orthorhombic lead palladium oxide (space group Imma, No. 74), uniaxially strained by +0.75% along [001]; GGA-PBE (remark: doubtful); density of states N(E) averaged over approximately E$_F$ ± 0.2 eV 0.059 states/eV per atom
hexagonal MoS$_4$Zr (space group P$\bar{6}$m2, No. 187); LDA (VWN) (remark: doubtful); density of states N(E) averaged over approximately E$_F$ ± 0.2 eV 0.195 states/eV per atom
trigonal AlAsB$_3$N$_3$ (space group P3m1, No. 156), under 4 GPa; PBE+D3(BJ); density of states N(E) averaged over approximately E$_F$ ± 0.2 eV 0.192 states/eV per atom
orthorhombic CoGe$_3$Pd$_5$ (space group Amm2, No. 38); BLYP; density of states N(E) averaged over approximately E$_F$ ± 0.2 eV 0.476 states/eV per atom
monoclinic Al$_2$CoRu (space group P2$_1$, No. 4), -1.5% (100) biaxial strain; GGA-PBEsol; density of states N(E) averaged over approximately E$_F$ ± 0.2 eV 0.746 states/eV per atom
LuGe2 (space group Cmmm); rev-vdW-DF2 (remark: doubtful: the cell isn't fully relaxed); density of states N(E) averaged over approximately E$_F$ ± 0.2 eV 0.368 states/eV per atom
TiS2 (space group P-3m1), +1.5% biaxial strain in the (0001) plane; r2SCAN+rVV10 (remark: doubtful); density of states N(E) averaged over approximately E$_F$ ± 0.2 eV 0.083 states/eV per atom
tetragonal CuPt (space group P4/mmm, No. 123), under 6 GPa; r²SCAN; density of states N(E) averaged over approximately E$_F$ ± 0.2 eV 0.774 states/eV per atom; average v$_F$ 4.472 10⁵ m/s
cubic Laves phase SrPd2 (space group Fd-3m); RPBE; density of states N(E) averaged over approximately E$_F$ ± 0.2 eV 0.445 states/eV per atom
orthorhombic Al$_7$Ni (space group Cmmm, No. 65), ε = -3% along [100], all other strain components zero; GGA-PBE; density of states N(E) averaged over approximately E$_F$ ± 0.2 eV 0.395 states/eV per atom; strain energy per atom 7.856 meV per atom; uniaxial tensile stress (negative in compression) -5.123 GPa
beta-elemental tin, +2% (001) biaxial strain; GGA-PBE; density of states N(E) averaged over approximately E$_F$ ± 0.2 eV 0.525 states/eV per atom; average v$_F$ 12.10 10⁵ m/s; direction-averaged in-plane stress σ$_{ip}$ (positive for tension) 1.723 GPa
L10 silver antimony ditelluride; r²SCAN (remark: doubtful); density of states N(E) averaged over approximately E$_F$ ± 0.2 eV 0.361 states/eV per atom; average v$_F$ 5.221 10⁵ m/s
hexagonal Pt$_4$Si$_3$Sn$_3$ (space group P$\bar{6}$m2, No. 187); vdW-DF-C09; density of states N(E) averaged over approximately E$_F$ ± 0.2 eV 0.335 states/eV per atom
rhombohedral C$_2$NbTi (space group R$\bar{3}$m, No. 166); LDA; density of states N(E) averaged over approximately E$_F$ ± 0.2 eV 0.320 states/eV per atom
ZrSi3 (space group I4/mmm); GGA-PBEsol; density of states N(E) averaged over approximately E$_F$ ± 0.2 eV 0.496 states/eV per atom
cubic CuY (space group Pm$\bar{3}$m, No. 221), under 3 GPa; GGA-PBE; density of states N(E) averaged over approximately E$_F$ ± 0.2 eV 0.571 states/eV per atom; average v$_F$ 5.970 10⁵ m/s
hexagonal Ag$_2$La (space group P6/mmm, No. 191), in the LaZn$_2$ lattice; GGA-PBEsol; density of states N(E) averaged over approximately E$_F$ ± 0.2 eV 0.805 states/eV per atom; average v$_F$ 4.271 10⁵ m/s
Ni6CSi2 (space group P-62m); GGA-PBEsol; density of states N(E) averaged over approximately E$_F$ ± 0.2 eV 0.288 states/eV per atom
tetragonal Hg$_3$S$_2$SnTe$_2$ (space group P4/mmm, No. 123), in the Pb$_3$SnS$_2$Te$_2$ lattice; GGA-PBEsol; density of states N(E) averaged over approximately E$_F$ ± 0.2 eV 0.429 states/eV per atom
hexagonal MoS$_4$Ti (space group P$\bar{6}$m2, No. 187); LDA (remark: doubtful: the average over energy may be far from the value at the Fermi level itself, and can even change the other way); density of states N(E) averaged over approximately E$_F$ ± 0.2 eV 0.229 states/eV per atom
hexagonal AgAu$_2$InSn (space group P$\bar{6}$m2, No. 187); GGA-PBE; density of states N(E) averaged over approximately E$_F$ ± 0.2 eV 0.364 states/eV per atom
orthorhombic AuInMg$_2$ (space group Pmm2, No. 25), -2% (010) biaxial strain; WC; density of states N(E) averaged over approximately E$_F$ ± 0.2 eV 0.305 states/eV per atom; average v$_F$ 10.16 10⁵ m/s
PdAgSn8 (space group C222); TPSS; density of states N(E) averaged over approximately E$_F$ ± 0.2 eV 0.446 states/eV per atom
tetragonal Al$_2$PtRh (space group P4/mmm, No. 123); PW91; density of states N(E) averaged over approximately E$_F$ ± 0.2 eV 0.413 states/eV per atom; average v$_F$ 5.808 10⁵ m/s